## Ca3La2Rh2 (C2/m)
r²SCAN results
mean Bader charge (Ca): 1.06 e
mean Bader charge (La): 0.70 e
mean Bader charge (Rh): -2.28 e

## Lu5Ir4Ge10 (P4/mbm)
r²SCAN results
mean Bader charge (Lu): 1.70 e
mean Bader charge (Ir): -1.41 e
mean Bader charge (Ge): -0.29 e

## ZrCr3 (R-3m)
r²SCAN results
mean Bader charge (Zr): 1.20 e
mean Bader charge (Cr): -0.40 e

## Pd2Cu2AgAu2 (C2/m)
r²SCAN results
mean Bader charge (Pd): -0.10 e
mean Bader charge (Cu): 0.32 e
mean Bader charge (Ag): 0.16 e
mean Bader charge (Au): -0.30 e